DFT results

- Al(N(CH3)2)3F adsorbed on Al-terminated Al3Ta(110): optB88-vdW//rev-vdW-DF2 (remark: the same calculation in rev-vdW-DF2 missed its lab check) formation energy (against Al(s), CH4(g), NH3(g), HF(g) and H2(g)) -0.11 eV
- adsorbed Ta(CH3OH)(CH3O)2(NH) species on the N-terminated (10-11) facet of ε-phase TaN: optB88-vdW//rev-vdW-DF2 (remark: the same calculation in rev-vdW-DF2 missed its lab check) formation energy (against Ta(s), CH4(g), H2O(g), NH3(g) and H2(g)) -3.29 eV